Simulation summary

| Formula | Space group | System | Method | Surface energy relative to the bulk and H2 molecules [J/m²] |
|---|---|---|---|---|
| 3C-SiC (110) | F-43m | 6.2-Å-thick slab passivated with hydrogen | PBE | -0.176 |
| 4H-Ge (0001) | P6_3/mmc | 13.1-Å-thick slab passivated with hydrogen | PET-MAD-S 1.6+D3(BJ) (machine-learned potential) | 0.450 |
| SiGe (001) | C2/c | 11.1-Å-thick slab passivated with hydrogen | PBEsol | 0.426 |